Simulation summary

rhombohedral Si₅Ge₃Sn₂ in R3m by DFT (PBEsol) -> elastic constant C33 149.1 GPa, elastic constant C44 39.21 GPa, Poisson's ratio (Hill average) 0.256, Vickers hardness (empirical estimate) 6.100 GPa, longitudinal speed of sound in a polycrystal 5.405 km/s, transverse speed of sound in a polycrystal 3.095 km/s
trigonal Zn₂InNi₂Ca in P-3m1 by DFT-LDA -> elastic constant C33 77.79 GPa, elastic constant C44 39.37 GPa, Poisson's ratio (Hill average) 0.289, longitudinal speed of sound in a polycrystal 4.439 km/s, transverse speed of sound in a polycrystal 2.420 km/s, elastic Debye temperature 316.4 K
trigonal ZnCd₅Se₃Te₃ in P3m1 by DFT (PBEsol) -> elastic constant C33 82.09 GPa, elastic constant C44 12.45 GPa, Poisson's ratio (Hill average) 0.354, longitudinal speed of sound in a polycrystal 3.423 km/s, transverse speed of sound in a polycrystal 1.627 km/s, elastic Debye temperature 175.3 K
hexagonal PtGeSi in P-62m by DFT (PBEsol) -> elastic constant C33 111.4 GPa, elastic constant C44 12.26 GPa, Poisson's ratio (Hill average) 0.418, longitudinal speed of sound in a polycrystal 3.801 km/s, transverse speed of sound in a polycrystal 1.427 km/s, elastic Debye temperature 190.7 K
tetragonal Au₂TaZr₅ in P-4m2 by HSE06 hybrid DFT -> elastic constant C33 282.1 GPa, elastic constant C44 62.46 GPa, Poisson's ratio (Hill average) 0.270, longitudinal speed of sound in a polycrystal 4.747 km/s, transverse speed of sound in a polycrystal 2.666 km/s, elastic Debye temperature 324.4 K
tetragonal W₃Si₄ in I4/mmm by DFT (PBEsol) -> elastic constant C33 501.0 GPa, elastic constant C44 223.1 GPa, Poisson's ratio (Hill average) 0.193, longitudinal speed of sound in a polycrystal 6.576 km/s, transverse speed of sound in a polycrystal 4.055 km/s, elastic Debye temperature 557.0 K
tetragonal GaHf₄Si in I422 by DFT (PBEsol) -> elastic constant C33 245.7 GPa, elastic constant C44 104.2 GPa, Poisson's ratio (Hill average) 0.246, longitudinal speed of sound in a polycrystal 4.539 km/s, transverse speed of sound in a polycrystal 2.635 km/s, elastic Debye temperature 328.2 K
tetragonal Zn₂PdTa₃ in P4/mmm by HSE06 hybrid DFT -> elastic constant C33 263.2 GPa, elastic constant C44 134.2 GPa, Poisson's ratio (Hill average) 0.286, longitudinal speed of sound in a polycrystal 4.693 km/s, transverse speed of sound in a polycrystal 2.571 km/s, elastic Debye temperature 338.9 K